r2SCAN gives orthorhombic CaCuSn₂ (space group Cmcm) a 3d-projected electron count per Cu site in the occupied bands of 9.8, a Cu 3d-band center vs. E_F (occupied states) of -3.50 eV, a 5s-projected electron count per Sn site in the occupied bands of 1.5, a Sn 5s-band center vs. E_F (occupied states) of -7.65 eV, a 5p-projected electron count per Sn site in the occupied bands of 3.3 and a Sn 5p-band center vs. E_F (occupied states) of -2.94 eV.
r2SCAN gives rhombohedral La₂(SeO₄)₃ (space group R3̄c) a 2p-projected electron count per O site in the occupied bands of 4.8 and an occupied O 2p band center relative to the valence band maximum of -1.72 eV.
r2SCAN gives tetragonal ordered LaZn₂In₁.₅Al₀.₅ (space group P4̄m2) a 5s-projected electron count per In site in the occupied bands of 1.3, an In 5s-band center vs. E_F (occupied states) of -5.97 eV, a 5p-projected electron count per In site in the occupied bands of 2.8, an In 5p-band center vs. E_F (occupied states) of -2.53 eV, a 3p-projected electron count per Al site in the occupied bands of 2.5 and an Al 3p-band center vs. E_F (occupied states) of -2.88 eV.
r2SCAN gives HfVGa (space group I4/mmm) a 4p-projected electron count per Ga site in the occupied bands of 2.6 and a Ga 4p-band center vs. E_F (occupied states) of -2.40 eV.